TaAl3 (tantalum trialuminide) (#139) (D0₂₂ structure, P = 4 GPa held constant, shear system (001)[010], other stresses relaxed, stress and strain taken relative to the state at pressure) was studied in r²SCAN, where its strain enthalpy at 1.4% shear strain equals 1.2 meV/atom, its strain enthalpy at 3.5% shear strain equals 7.4 meV/atom, its strain enthalpy at 7% shear strain equals 29.1 meV/atom, its strain enthalpy at 10.5% shear strain equals 63.9 meV/atom, its strain enthalpy at 14% shear strain equals 110.1 meV/atom and its strain enthalpy at 17.5% shear strain equals 165.0 meV/atom.
Within r²SCAN, NbAl3 (niobium trialuminide) (#139) (D0_22, constant P = 4 GPa, tension ∥ [001], other stress components relaxed, stress and strain relative to the hydrostatically compressed cell) is found to have a H(ε = 15%) − H(ε = 0) in tension of 255.5 meV/atom.
PtAl2 (platinum dialuminide) (#225) (fluorite type, confining pressure 4 GPa, shear on (001) toward [110], other stresses free to relax, stress and strain taken from the pressurized cell) was studied in r²SCAN (remark: past the first instability in r2SCAN), where its strain enthalpy at 10.5% shear strain equals 28.1 meV/atom, its strain enthalpy at 14% shear strain equals 48.4 meV/atom, its strain enthalpy at 17.5% shear strain equals 72.5 meV/atom, its strain enthalpy at 21% shear strain equals 99.3 meV/atom, its strain enthalpy at 24.5% shear strain equals 129.7 meV/atom and its strain enthalpy at 28% shear strain equals 163.0 meV/atom.